Calculated properties

Within r²SCAN+U, BaMnP2O7 (P-1) is found to have a mean Bader charge (Ba) of 1.71 e, a mean Bader charge (Mn) of 1.60 e, a mean Bader charge (P) of 3.87 e and a mean Bader charge (O) of -1.58 e.
RhPtAg (P4/nmm) was studied in DFT-r2SCAN, where its reflectance (450 nm) equals 66 %, its reflectance (550 nm) equals 75 %, its reflectance (633 nm) equals 74 % and its reflectance (650 nm) equals 75 %.
KZnSbSe3 (P2_1/m) was studied in r²SCAN+rVV10, where its formation energy equals -0.79 eV per atom.
PtAsS4 (C2/m) was studied in r²SCAN+rVV10, where its absorption of a small sphere in water (400 to 700 nm) equals 5.2 μm²/μm³ and its absorption of a small sphere in water (700 to 1350 nm) equals 2.6 μm²/μm³.
KBBr4 (Pmn21) was studied in r²SCAN+rVV10, where its mean Bader charge (K) equals 0.87 e, its mean Bader charge (B) equals 1.52 e and its mean Bader charge (Br) equals -0.60 e.
Within DFT-r2SCAN, intermetallic BaPt6Ga4 (P-6m2) is found to have a mean Bader charge (Ba) of 1.27 e, a mean Bader charge (Pt) of -0.67 e and a mean Bader charge (Ga) of 0.69 e.
Sr2Cu3AuAs4 (strontium copper gold arsenide) (P-4m2) was studied in DFT-r2SCAN, where its states at the Fermi level per eV per atom of its element (Sr 4d) equals 0.17, its states at the Fermi level per eV per atom of its element (Cu 3d) equals 0.22, its states at the Fermi level per eV per atom of its element (Au 5d) equals 0.21, its states at the Fermi level per eV per atom of its element (As 4s) equals 0.027 and its states at the Fermi level per eV per atom of its element (As 4p) equals 0.55.
cubic KZnF3 was studied in r²SCAN with spin–orbit coupling, where its valence spin splitting equals 0.00 meV, its valence spin splitting coefficient α equals 0.00 eV Å, its conduction spin splitting equals 0.00 meV and its conduction spin splitting coefficient α equals 0.00 eV Å.
intermetallic HfRhAu2 (Cmcm) was studied in DFT-r2SCAN, where its colour CIELAB (L*) equals 79, its colour CIELAB (a*) equals -3, its colour CIELAB (b*) equals -1 and its colour CIELAB (C*) equals 3.
Li4Dy3BiS8 (lithium dysprosium bismuth sulfide) (R-3m) was studied in DFT-r2SCAN, where its electron mass (in the ab plane) equals 0.54 m_e and its electron mass (along c) equals 0.69 m_e.
Within DFT-r2SCAN, intermetallic AcMg6In2 (P4/mmm) is found to have an electrons per atom (filled shells, Ac 6d) of 2.4, a band centre from the Fermi level (filled shells, Ac 6d) of -1.97 eV, an electrons per atom (filled shells, Ac 5f) of 0.4, a band centre from the Fermi level (filled shells, Ac 5f) of -2.25 eV, an electrons per atom (filled shells, In 5s) of 1.3 and a band centre from the Fermi level (filled shells, In 5s) of -5.80 eV.
Within r²SCAN+rVV10, ZrTi4Te8 (zirconium titanium telluride) (R-3m) is found to have a mean Bader basin volume (Zr) of 15.1 Å³, a mean Bader basin volume (Ti) of 11.5 Å³ and a mean Bader basin volume (Te) of 36.3 Å³.
Mg8RuAu2 (Immm) was studied in DFT-r2SCAN, where its mean Bader charge (Mg) equals 1.47 e, its mean Bader charge (Ru) equals -4.96 e and its mean Bader charge (Au) equals -3.40 e.
Within DFT-r2SCAN, SrIr4Si2 (strontium iridium silicide) (P4_2/mnm) is found to have a mean Bader basin volume (Sr) of 15.6 Å³, a mean Bader basin volume (Ir) of 18.7 Å³ and a mean Bader basin volume (Si) of 11.5 Å³.
intermetallic Ta4Rh5Zn (P4/mmm) was studied in DFT-r2SCAN, where its electrons per atom (filled shells, Ta 5d) equals 3.9, its band centre from the Fermi level (filled shells, Ta 5d) equals -2.74 eV, its electrons per atom (filled shells, Rh 4d) equals 8.3, its band centre from the Fermi level (filled shells, Rh 4d) equals -3.06 eV, its electrons per atom (filled shells, Zn 3d) equals 10 and its band centre from the Fermi level (filled shells, Zn 3d) equals -7.08 eV.
BaBiIO6 (P312) was studied in DFT-r2SCAN, where its formation energy equals -1.31 eV per atom.